First-principles data

Within rev-vdW-DF2, Rh(acac)(cod) adsorbed on Rh(111) precovered with 5.1 H per nm² (1.57 nm² cell, acac: acetylacetonate, cod: 1,5-cyclooctadiene) is found to have a longest intra-adsorbate Rh-C bond length of 2.15 Å.